Simulation summary

Within r²SCAN-D4/SMD//B3LYP-D4, the wet-etch step in which HF and H3O⁺ in water jointly break the Ti-O bond of the TiO2 cluster model TiF3-OTi(OH)3 (reactants plus 3 explicit H2O, preformed etchant complex conc. 1 M, incoming group attaches to the metal first) (remark: this method missed its lab check; the metal has fewer neighbors than in many solids, so may react far more easily than its film; the metal may hold too few waters; ωB97M-V's barriers on metals are below measured ones; forms with a further bridge, which can be much lower, were left out) is found to have a ΔG‡ at 25 °C (maximum rise in G from the reactants or any prior minimum) of 57.8 kJ/mol and a log10 of the per-bond transition state theory rate in s⁻¹ at 25 °C with 1 M preformed etchant complex of 2.7.
the aqueous reaction of HF with Si(NH2)2(OH)–NHSiH3 (a molecular model of silicon nitride) to cleave the Si–N linkage (2 additional explicit water molecules, 1 M etchant, associative pathway, not the lowest path found) was studied in ωB97M-V/SMD//B3LYP-D4 (remark: this method missed its lab check; ωB97M-V's Si-N barriers are far below those from measured etch rates), where its ΔG‡ at 25 °C (maximum rise in G from the reactants or any prior minimum) equals 69.4 kJ/mol.
Within LC-ωPBE-D3(BJ)/SMD//B3LYP-D4, the aqueous cleavage of the Si-O bond of Si(OH)3-OSiH3 (a cluster model of SiO2) by H3PO4 (6 further explicit waters, etchant at 1 mol/L, associative path) (remark: this method missed its lab check) is found to have a ΔG‡ at 25 °C (maximum rise in G from the reactants or any prior minimum) of 70.9 kJ/mol and a log10(k_Eyring/s⁻¹) per bond at 25 °C with 1 mol/L etchant of 0.4.
the aqueous cleavage of the Ta-O bond of TaO(OH)2-OTaO(OH)2 (a cluster model of Ta2O5) by H3PO4 (1 further explicit water, etchant at 1 mol/L, an alternative to the lowest path found, a path on which the metal first binds the new group) was studied in PBE0-D3(BJ)/SMD//B3LYP-D4 (remark: this method missed its lab check; the metal has fewer neighbors than in many solids, so may react far more easily than its film; the metal may hold too few waters; ωB97M-V's barriers on metals are below measured ones; forms with a further bridge, which can be much lower, were left out), where its ΔG‡ at 25 °C (maximum rise in G from the reactants or any prior minimum) equals 60.8 kJ/mol.